Calculated properties

1. Ba3SrPBr5 (space group Imm2): r2SCAN meta-GGA (remark: doubtful: the cell and its end members may not have kept one structure) energy of mixing from Sr4PBr5 and Ba4PBr5 in the C2/m structure -7.607 meV/atom